Computed values

We ran LC-ωPBE-D3(BJ)/SMD//B3LYP-D4 on Si(OH)₃-OH + OH⁻ in water (Si-O bond cleavage) (4 further explicit waters, etchant at 1 mol/L, associative path) (remark: this method missed its lab check; the change with temperature is unreliable) and found that its log10(k_Eyring/s⁻¹) per bond at 80 °C with 1 mol/L etchant is 4.5.
We ran HSE06 on r²SCAN geometries on an O atom (bonded to 2 In and 2 Ga; 4.00 Å from the defect) at interstitial H (charge -1; as H on metal; nearest metals Ga at 1.5 Å, In at 2.5 Å, Ga at 2.6 Å, Ga at 3.1 Å and In at 3.4 Å) in amorphous In-Ga oxide (In:Ga = 2:1) (remark: such values missed their lab check; a learned potential made the glass; usually not the lowest form at this charge; includes a lasting rearrangement of the glass) and found that its NQCC C_Q for ¹⁷O is 3.56 MHz.
When Pb on the Zn site (PbZn) in cubic zinc selenide (charge +2, atom: Zn with 4 Se at 2.42 to 2.53 Å, 4.1 Å from the defect) is calculated with DFT-r2SCAN, the net Bader charge on Zn in the ground state is 0.80 e and the change in Zn Bader charge relative to the perfect crystal is 0.00 e.
When gaseous NbCl5(NMe3) (name: pentachloro(trimethylamine)niobium) is calculated with binary-encounter-Bethe (BEB) theory on Hartree-Fock orbitals with an ωB97M-V threshold (remark: not checked against measurements), the total cross section for ionization by electron impact at 100 eV is 27.7 Å², the total cross section for ionization by electron impact at 200 eV is 21.9 Å², the total cross section for ionization by electron impact at 500 eV is 12.8 Å² and the total cross section for ionization by electron impact at 1000 eV is 7.73 Å².
When a complex of Y on the Al site and the O self-interstitial (Y_Al–Oᵢ) in α-alumina (charge +1, spin 1/2, about C1 symmetry, nucleus: Al with 6 O at 1.79 to 2.09 Å, 2.71 Å from the atom with the most spin) is calculated with PBEsol on HSE06 geometries (remark: the isotropic part lacks core polarization), the isotropic component of the aluminum-27 hyperfine interaction is 1.99 MHz and the ²⁷Al anisotropic hyperfine constant b (A∥ = a + 2b) is 1.20 MHz.
When the gas-phase DEA channel Cr(CO)₄(PF₃) + e⁻ → Cr(CO)₄ + PF₃⁻ is calculated with r²SCAN-D4//ωB97X-D3(BJ) (remark: not checked against measurements), the thermochemical onset at 0 K is 1.82 eV.
We ran DFT-HSE06 on an Al vacancy near the interface of SiO₂ on the polar faces of Al₀.₂₅Ga₀.₇₅N (5.9 Å into the Al0.25Ga0.75N from interface 1, the metal face, (0001), of Al0.25Ga0.75N against SiO2, at a site bonded to 4 N) (remark: one site in one model; the defect moves or rebonds away from this site) and found that its M_tot (spin) for charge state +4 is 1 μB, its shortest N-N distance across the vacancy in charge state +4 is 1.27 Å and its maximum on-site spin moment from Hirshfeld partitioning, on N, charge state +4 is 0.74 μB.
When an O atom (bonded to 2 Ga and 2 Zn; 2.85 Å from the defect) at interstitial H (charge -1; as a hydroxyl; nearest metals Zn at 2.4 Å, Ga at 2.6 Å, In at 2.7 Å, In at 2.8 Å and Ga at 3.0 Å) in amorphous In-Ga-Zn oxide (In:Ga:Zn = 2:3:1) is calculated with LAK on r²SCAN geometries (remark: such values missed their lab check; a learned potential made the glass; it may ionize in a larger cell; metals trap two of the electrons, and in HSE06 such forms are almost never as stable as charge +1), the NQCC C_Q for ¹⁷O is -1.64 MHz.
When the band of the symmetric C-H stretch of CH3 bonded to C (2 modes per cell) at the reacting site after the step O-H* + SiMe3(NEt2) → O-SiMe2(NEt2)* + CH4 on amorphous SiO₂ slab bearing 4.1 OH per square nanometer of surface (1.5 nm² cell) is calculated with r²SCAN+rVV10 (remark: one small patch, and a learned potential made the glass; the product may have lower forms), the mean internuclear distance r of the bonds taking part in the stretch is 1.093 Å and the Cartesian harmonic force constant k coupling the two atoms along their bond is 29.9 eV/Å².
We ran PBEsol on r²SCAN geometries on W on the Si site (WSi) in palladium silicide [P6̄2m] (the lowest of the inequivalent sites, rich limits set by the pure elements or spontaneous vacancies, ignoring other compounds) (remark: not checked against measurements) and found that its solution energy of W under Pd-rich conditions, relative to bulk W is 1.49 eV and its solution energy of W under Si-rich conditions, relative to bulk W is 3.79 eV.
We ran r²SCAN+rVV10 on a Cl atom (in Cl3W; bonded to W, and to 2 Rh of the surface) of the adsorbed product of the step WCl4* → WCl3* + Cl* (earlier: WCl5 dissociates at its bond to Cl) on pristine Rh(111) (coverage 1.01 per nm²) (remark: the product may have lower forms) and found that its length of the Cl–W bond is 2.52 Å, its d_min(Cl_ads–Rh_surf) is 2.46 Å, its longest Cl–Rh bond length to the surface is 2.51 Å and its vertical distance above the highest heavy atom of the adsorbate-free surface is 2.2 Å.
We ran DFT-r2SCAN on Ge migration by the vacancy mechanism in WSi2 [I4/mmm] (on Si's site, paired with a vacancy of Si) and found that its net atomic charge of Ge from Bader analysis, lowest-energy state is -0.25 e, its local magnetic moment on Ge in the most stable configuration is 0 μB, its relaxation volume Ω_rel of the lowest-energy state is 0.0 Å³, its minimum Ge-W distance in the ground state is 2.60 Å and its minimum Ge-Si distance in the ground state is 2.72 Å.
We ran r²SCAN on HSE06 geometries on Ti on In's site next to interstitial O in bixbyite In2O3 [Ia-3] (charge +2, spin 1/2, on the In site with 6 O at a mean 2.19 Å, about C1 symmetry, nucleus: O with 1 O at 1.31 Å, 1 Ti at 2.13 Å and 1 In at 2.27 Å, part of the defect and with the most spin) (remark: in a test radical the isotropic part was over 25% off the all-electron value) and found that its a_iso(¹⁷O) is -66.8 MHz and its uniaxial hyperfine constant b of the oxygen-17 nucleus (A∥ = a + 2b) is -87.7 MHz.
We ran DFT-r2SCAN on boron arsenide [F4̄3m] (under a constant hydrostatic tension of 2 GPa, in tension along [100], other stresses relaxed, stress and strain counted from the hydrostatic state) and found that its σ_true at 1% tensile strain is 2.57 GPa, its σ_true at 2.5% tensile strain is 6.41 GPa, its σ_true at 5% tensile strain is 12.7 GPa, its σ_true at 7.5% tensile strain is 18.7 GPa, its σ_true at 10% tensile strain is 24.4 GPa and its σ_true at 12.5% tensile strain is 29.7 GPa.
We ran DFT-HSE06 on interstitial O near the interface of amorphous Al2O3 on amorphous SiO2 (5.6 Å into the amorphous SiO2 from interface 1, bonded to 1 O + 1 Si at charge +1, bonded to 2 Si at charge -2, Fermi level at the VBM of amorphous Al2O3, against O2 molecules) (remark: one site in one model; not converged with the cell's size; not checked against measurements) and found that its defect formation energy in charge state +1 is 0.26 eV, its defect formation energy in charge state 0 is 0.44 eV and its defect formation energy in charge state -1 is 4.23 eV.
When TaI₅* → TaI₄* + I* over Al-terminated Al₃Ta(110) in the presence of 3.6 CH₃CH(CH₂)CH₃ per nm² (1.4 nm² cell) is calculated with harmonic transition-state theory on optB88-vdW//rev-vdW-DF2 (remark: the same calculation in rev-vdW-DF2 missed its lab check on clean surfaces' barriers; the layer rearranges into a higher form than its reference, and a lower one may exist; may be too fast, as any rise to the separated fragments isn't counted), the log10 of the rate constant of the forward reaction in s⁻¹ at 200 °C is 12.3, the log10 of the rate constant of the forward reaction in s⁻¹ at 300 °C is 12.4 and the log10 of the rate constant of the forward reaction in s⁻¹ at 400 °C is 12.4.